First-principles data

Crystal & Space group & Method & Remark & Result \\
\hline
orthorhombic Ba2F8Tl & Imm2 & hybrid DFT (HSE06) & - & calculated electronic band gap 0.00 eV \\
HoNiGe & Pnma & DFT (r2SCAN) & metallic, and in good metals electrons carry most of the heat & B/G ratio 1.79; longitudinal sound velocity 4.64 km/s; transverse acoustic velocity 2.62 km/s; average sound velocity 2.92 km/s; Debye temperature TD 336 K; κph,min 0.82 W/(m K) \\
Ni2AsS2 & P63/mmc & r2SCAN+rVV10 & - & CIELAB lightness L* 76; CIE a* 3; b* -8; C*ab 9 \\
Cs2CaH2F2 & I4/mmm & DFT (r2SCAN) & - & m*_DOS (electrons) 1.6 m₀; electron effective density of states (Nc) at 300 K 5.3e+19 cm⁻³; energy separation to the next conduction band 0.12 eV; hole effective mass mh* 1.6 m₀; hole DOS effective mass 4.5 m₀; effective valence band density of states (300 K) 2.4e+20 cm⁻³ \\
monoclinic Na2PaTe4Tl & P2/m & r2SCAN+rVV10 & - & n(Tl 6s) per atom summed over filled states 1.9; barycentre of the filled part of the Tl 6s band referenced to the valence band edge Ev -4.48 eV; n(Tl 6p) per atom summed over filled states 1.2; n(Pa 6d) per atom summed over filled states 2.8; n(Pa 5f) per atom summed over filled states 1.7; barycentre of the filled part of the Pa 5f band referenced to the valence band edge Ev -1.34 eV \\
tetragonal AuPd6W & P4/mmm & DFT (r2SCAN) & - & average volume per atom 15.2 A^3/atom \\
CaLaH5 & I41md & DFT (r2SCAN) & - & me* in the ab plane 0.80 m₀; effective mass of electrons along the crystallographic c axis 1.1 m₀ \\
hexagonal Ni3Y5 & P6_3/mcm & DFT (r2SCAN) & - & Im ε_inter at ħω = 0.5 eV 83; Im ε_inter at ħω = 0.75 eV 69; Im ε_inter at ħω = 1 eV 44; Im ε_inter at ħω = 1.25 eV 29; Im ε_inter at ħω = 1.5 eV 21; Im ε_inter at ħω = 2 eV 19 \\
monoclinic AgInSe6Sn2 & C2/c & r2SCAN+rVV10 & - & average volume per atom 28.6 A^3/atom \\
tetragonal Hf2InTi & P4/mmm & DFT (r2SCAN) & - & Bader partial charge averaged over Hf sites 0.39 e; Bader partial charge averaged over Ti sites 0.61 e; Bader partial charge averaged over In sites -1.39 e \\
monoclinic C10H6N4O4 & P2_1/c & r2SCAN+rVV10 & - & average atomic basin volume of carbon from Bader analysis 9.6 Å³; average atomic basin volume of hydrogen from Bader analysis 5.6 Å³; average atomic basin volume of oxygen from Bader analysis 15.6 Å³; average atomic basin volume of nitrogen from Bader analysis 11.2 Å³ \\
orthorhombic Bi3Sn & Pmmn & r2SCAN+rVV10 & - & n(Bi 6p) per atom summed over filled states 3.1; EF-referenced center of mass of the occupied Bi 6p partial DOS -2.52 eV \\